Simulation summary

tetragonal SnTiCa2O6 (space group P4/mmm, #123) by PBE0 → theoretical minimum direct energy gap 4.712 eV
tetragonal ordered Sc0.5In0.5N (space group P4/mmm, #123) by GW (G0W0@PBE) → theoretical minimum direct energy gap 1.130 eV
orthorhombic AlB3N4 (space group Imm2, #44), pressurized to 1.5 GPa by GFN1-xTB (tight binding) → theoretical minimum direct energy gap 1.609 eV
monoclinic Hg2BaSi2Se7 (space group Pc, #7), +1% equibiaxial strain in (001) by HSE06@PBE → theoretical minimum direct energy gap 1.880 eV